We ran r²SCAN on a (110) slab of monoclinic Zn2MgRb2Si2H10 (C2/m) (remark: perhaps lowered by a distortion) and found that its γ_surf is 0.36 J m-2.
When a (102) slab of tetragonal Th2GaN2 (P4/nmm) is calculated with LDA, the γ_surf is 1.38 J m-2.
We ran r²SCAN on a (110) slab of tetragonal BeGeN2 (I-42d) and found that its ionization energy is 6.19 eV.
When rhombohedral BiTh2Se (R-3m) is calculated with r²SCAN+rVV10, the bulk modulus B0 is 90 GPa.
We ran r²SCAN on triclinic BaZnPO4F (P1) and found that its V/N is 13.9 Å³ per atom.
We ran r²SCAN on cubic In2Ir2Tm3Ho5 (F-43m) and found that its G is 34 GPa and its E-modulus is 88 GPa.
When a (021) slab of orthorhombic Ge2SiSe4Br4 (P2221) is calculated with r²SCAN+rVV10, the γ_surf is 0.12 J m-2.
We ran r²SCAN on orthorhombic B2CS (Pmc21) and found that its bulk modulus B0 is 216 GPa.